- niobium dioxide (NbO2) (I4_1/amd): DFT-LDA density of states within about 0.2 eV of the Fermi level 0.251 states/eV per atom
- Ni3Sn4 (C2/m): HISS density of states within about 0.2 eV of the Fermi level 0.287 states/eV per atom